Simulation summary

Formula  Case  Method  Remark  Result
gas-phase ion-pair formation e⁻ + GaMeF → GaF⁺ + CH3⁻ + e⁻  -  PBE0-D3(BJ)//ωB97X-D3(BJ)  not checked against measurements  thermochemical threshold energy at 0 K 11.34 eV
Ir(111), with a quarter layer of O in fcc hollows (2×2)  surface Ir atom (bonded to 2 H, O and 9 Ir, and to C of the adsorbate; 0.9 Å below the adsorbate-free surface's top heavy atom) beside reacted Ta(NMe2)5 (split into C10H28N5Ta (on Ir and O) and 2 × H (on Ir)), coverage 0.98 per nm²  r²SCAN ΔSCF on r²SCAN+rVV10 geometries  its lab check passed, but had no case like this; other products may be lower  core-level Ir 4f7/2 binding energy (from the Fermi level, calibrated to one measured line) 60.81 eV; core-level Ir 4f7/2 binding-energy shift (relative to the substrate's own line) 0.00 eV; initial-state part of the Ir 4f7/2 shift (relative to the substrate's own line) -0.18 eV; final-state (screening) part of the Ir 4f7/2 shift (relative to the substrate's own line) 0.18 eV